Pb<sub>4</sub>C<sub>3</sub>Ge in Amm2, #38, -1% biaxial strain in the (010) plane
functional: PET-MAD-S 1.6 (machine-learned potential)
V/N: 21.8 Å³ per atom

SiGe in Imm2
functional: PBEsol
formation energy from the elements: 0.02 eV/atom